Computed values

ThOs2B2 (space group Fddd) by r2SCAN meta-GGA => crystallographic density D<sub>x</sub> 13.89 g/cc, energy above the convex hull of competing phases -94 meV/atom, E<sub>coh</sub> 7.44 eV per atom, density of states at the Fermi level 0.27 per eV per atom
ZrSnS4 (space group P-3m1) by r²SCAN+rVV10 => heat of formation -1.16 eV per atom
WC on 2.4 nm HfO2 and 0.7 nm SiO2, cap plane with 1 Sc, oxygen plane with 3 N by PBEsol rigid separation => work of separation per unit area 7.66 J/m²
BiKLi<sub>2</sub> (space group Fm-3m) by HSE06+D3 => heat of formation -0.60 eV per atom
Li<sub>2</sub>O<sub>4</sub>Se (space group Fddd) by r²SCAN+D4 => crystallographic density D<sub>x</sub> 3.38 g/cc, energy above the convex hull of competing phases 48 meV/atom
MoPZr (space group P-62m), (11-21)-oriented surface by RPBE (remark: on the ZrP side of (11−21), nearest to Mo and Zr) => RPBE energy barrier for N<sub>2</sub> dissociation from the molecularly adsorbed state 0.76 eV, N<sub>2</sub> dissociation TS energy (RPBE) -0.58 eV
CsLiY2O4 (space group P63/mmc) by r2SCAN meta-GGA => magnetic moment 0.00 μB/atom
20-nm-thick Ba-doped Ga<sub>17</sub>In<sub>19</sub>N<sub>36</sub> by VASP (PBE+U) => transition level referenced to the VBM 1.027 eV, capture barrier for electrons 0.00491 eV, log10 of the SRH recombination lifetime -9.99 s